| crystal | space group | system | theory | remark | substitution energy [eV] |
|---|---|---|---|---|---|
| MgYAu₄Zn₂ | R3̄m | Lu atom occupying an Y lattice site (Lu_Y), 1/4 substitution | r²SCAN+D3(BJ)-ATM | - | 0.2 |
| Cs₄HF₃ | Pm3̄m | O atom occupying a F lattice site (O_F), 1/12 substitution | LDA | doubtful: it includes the strain energy of another functional's geometry | 4.1 |
| mullite-type Bi₂Al₄O₉ | - | Zn atom occupying an Al lattice site (Zn_Al) (6-fold site), 1/8 substitution | r²SCAN+D3(BJ)-ATM | - | 6.4 |
| Mn2AlSi | P4/mmm | Sb substituting for Si, 1 in 8 | HSE | doubtful: it includes the strain energy of another functional's geometry | 1.7 |
| BaSc₂Te₄ | Cmcm | Pb atom occupying a Sc lattice site (Pb_Sc), 1/8 substitution | HSE | doubtful: it includes the strain energy of another functional's geometry | 3.5 |
| MoSi2-type Ti₂Pd | - | W atom occupying a Pd lattice site (W_Pd), 1/9 substitution | HSE | doubtful: it includes the strain energy of another functional's geometry | 1.9 |
| ordered Hg₀.₂₅Zn₀.₇₅S₀.₆₂₅Se₀.₃₇₅ | R3m | Te atom occupying a Se lattice site (Te_Se) (site 1 of 3), 1/9 substitution | r²SCAN | - | 0.8 |
| NaAg₂AlF₆ | R3̄ | Sr atom occupying a Na lattice site (Sr_Na), 1/4 substitution | HSE | doubtful: it includes the strain energy of another functional's geometry | -1.2 |
| Pd₅Sn | R32 | Au atom occupying a Pd lattice site (Au_Pd) (next to 10 Pd and 2 Sn), 1/20 substitution | rMS-RPBEl | doubtful: it includes the strain energy of another functional's geometry | 0.1 |
| chalcopyrite CuAlS2 | I-42d | Te substituting for Cu, 1 in 8 | SCAN+rVV10 | doubtful: it includes the strain energy of another functional's geometry | 3.5 |
| GdTaO4 | P2/c | Ir substituting for Ta, 1 in 4 | r²SCAN | doubtful: it includes the strain energy of another functional's geometry | 9.6 |
| TiTa₄Mo₅ | P4/mmm | Hf atom occupying a Ti lattice site (Hf_Ti), 1/4 substitution | r²SCAN | - | 0.2 |
| TaNb₂N₃ | P3̄m1 | P atom occupying a N lattice site (P_N) (site 4 of 4), 1/24 substitution | SevenNet-0 (machine-learned potential) | - | 1.0 |
| CsAgTeS3 | P21/c | P substituting for S (site 3 of 3), 1 in 12 | r²SCAN | - | 1.8 |
| Ti₂Si₃Nb₂C₇ | Cm | W atom occupying a Nb lattice site (W_Nb) (site 2 of 2), 1/6 substitution | r²SCAN+SOC | doubtful: it includes the strain energy of another functional's geometry | 1.0 |
| Cu₂ZnSiSTe₃ | Cm | Ga atom occupying a Zn lattice site (Ga_Zn), 1/4 substitution | r²SCAN | - | 1.0 |
| Zr₂TaRh | P4/mmm | Sn atom occupying a Ta lattice site (Sn_Ta), 1/8 substitution | rev-vdW-DF2 | doubtful: it includes the strain energy of another functional's geometry | -0.6 |
| cubic CaSiO₃ perovskite | Pm3̄m | Ir atom occupying a Si lattice site (Ir_Si), 1/7 substitution | r²SCAN+rVV10 | - | 8.2 |
| InSb-IV | Cmcm | Si atom occupying an In lattice site (Si_In) (site 1 of 2), 1/12 substitution | r²SCAN | doubtful | 1.1 |
| ZnO | F-43m | Pd substituting for Zn, 1 in 16 | HSE | doubtful: it includes the strain energy of another functional's geometry | 4.4 |
| ScIn2Hf4N7 | C2/m | Al substituting for In, 1 in 4 | r²SCAN | - | -2.4 |
| Sr₂Cu₄ZnSi₃ | C222 | Ga atom occupying a Si lattice site (Ga_Si) (4-fold site), 1/9 substitution | GGA-PBEsol | - | 0.1 |
| Hf2TiSiC4 | P3m1 | Ta substituting for Ti, 1 in 4 | LDA | doubtful: it includes the strain energy of another functional's geometry | 0.1 |
| YCu6O8Cl | Fm-3m | Ni substituting for Cu, 1 in 12 | GGA-PBEsol | - | -0.4 |